orthorhombic Ba<sub>2</sub>GeSe<sub>4</sub> (#40) (biaxially strained by -2.4% in the (001) plane, cell otherwise fixed) was studied in r²SCAN (remark: without LO-TO splitting), where its maximum zone-center phonon frequency (no LO-TO splitting) equals 283 1/cm.
Ag2In2SeS3 (Pm) was studied in r²SCAN, where its V/N equals 26 Å^3/atom.
Within PET-MAD-S 1.6 (machine-learned potential), TaRu3Al2 (P4/mmm) (remark: without LO-TO splitting) is found to have a maximum zone-center phonon frequency (no LO-TO splitting) of 402 1/cm.
LaPt2ZnSi2 (P-3m1) was studied in MACE-MPA-0 (machine-learned potential), where its bulk modulus equals 117 GPa.